Calculated properties

When a parallel bilayer of MgBr2 on GaSe midway between AbbA BcA and AbbA CaB stacking (stacking order: bottom → top, anions: uppercase, in-plane lattices: strained to match) is calculated with HSE06-D3(BJ) on r2SCAN+rVV10 geometries (remark: not checked against measurements; sensitive to the layer spacing, which this method didn't relax), the stacking energy relative to AbbA BcA is 16.08 meV per unit cell.
We ran HSE06-D3(BJ) on r2SCAN+rVV10 geometries on monolayer SnSSe on monolayer GaSe, Se-Sn-S from the bottom, in AbbA CaB stacking (stacking order: bottom → top, anions: uppercase, in-plane lattices: strained to match) (remark: not checked against measurements; sensitive to the layer spacing, which this method didn't relax) and found that its stacking energy relative to AbbA BcA is 2.99 meV per unit cell.